DFT results

1. zinc-blende InP in F-43m, interstitial H, charge +1: DFT-r2SCAN (remark: rough, as an atom is too loosely held to be harmonic) H–P stretching force constant for the nearest P atom 18.3 eV/Å², H–In stretching force constant for the nearest In atom 0.6 eV/Å², H–In stretching force constant for the 2nd to 4th nearest In atoms 0.0 eV/Å²